{"compound": "CsZnPuTe3", "space_group": "Cmcm", "method": "r2SCAN+rVV10", "NV (300 K) [cm⁻³]": 8.4e+18, "separation of the two highest valence bands in the VBM spin channel [eV]": 0.15, "energy separation between the spin-up and spin-down valence-band maxima [eV]": 0.66}
{"compound": "rhombohedral CrHf3S8", "space_group": "R-3m, No. 166", "method": "r2SCAN+rVV10", "logarithmic volume derivative of the magnetic moment": 0.23, "hydrostatic bulk modulus [GPa]": 32.9}
{"compound": "Mn4AsP3", "space_group": "Pmm2", "method": "DFT (r2SCAN)", "bare plasma frequency ωpl [eV]": 2.15, "r.m.s. Fermi speed [×10⁵ m/s]": 2.45, "ρ0 × λ [×10⁻¹⁶ Ω m²]": 28.1, "lowest free-carrier plasma energy [eV]": 1.92, "largest principal plasma frequency [eV]": 2.41, "ρλ along the most favorable axis [×10⁻¹⁶ Ω m²]": 23.4}
{"compound": "orthorhombic Mn5FeRh6", "space_group": "Immm, No. 71", "method": "DFT (r2SCAN)", "minimum Fe–Rh interatomic distance [Å]": 2.60, "minimum Mn–Rh interatomic distance [Å]": 2.61}
{"compound": "monoclinic Pt2Ga5", "space_group": "C2/c, No. 15", "method": "DFT (r2SCAN)", "reflectivity (450 nm) [%]": 63, "reflectivity (550 nm) [%]": 62, "reflectivity (633 nm) [%]": 61, "reflectivity (650 nm) [%]": 61}
{"compound": "hexagonal SrMgPt", "space_group": "P-62m, No. 189", "method": "DFT (r2SCAN)", "reflectivity (450 nm) [%]": 43, "reflectivity (550 nm) [%]": 65, "reflectivity (633 nm) [%]": 64, "reflectivity (650 nm) [%]": 64}
{"compound": "monoclinic NiCr5S8", "space_group": "P2/m, No. 10", "method": "DFT (r2SCAN)", "logarithmic volume derivative of the magnetic moment": 0.51, "hydrostatic bulk modulus [GPa]": 81.5}
{"compound": "tetragonal Ca2LaSbN", "space_group": "P4/mmm, No. 123", "method": "DFT (r2SCAN)", "ρ × λ (worst axis) [×10⁻¹⁶ Ω m²]": 25.8}